Simulation summary

Ca3Si8P14 [No. 14]
functional: DFT-HSE06
calculated direct band gap: 1.94 eV

ordered MgTe0.25Se0.75 [No. 31]
functional: DFT-HSE06
calculated direct band gap: 3.49 eV

Cu2CdGeSe3S [No. 8]
functional: DFT-HSE06
calculated direct band gap: 1.05 eV

aluminum orthoniobate (AlNbO4) [No. 12]
functional: DFT-HSE06
calculated direct band gap: 3.23 eV